First-principles data

We ran vdW-DF3-opt1 on ZrSe2Cl2 (C2/m, No. 12) and found that its calculated E_gap is 0.63 eV. When Cd3Mg5S6Se2 (P3m1) is calculated with r2SCAN, the formation energy from the elements is -1.31 eV per atom. We ran PBEsol on BaSr2Ca2Mg (I-4m2, No. 119) and found that its bulk modulus B is 15 GPa. We ran HISS on cotunnite HfO2 (Pnma) and found that its frequency of the lowest Γ-point optical mode (negative values denote imaginary frequencies) is 84.11 cm^-1.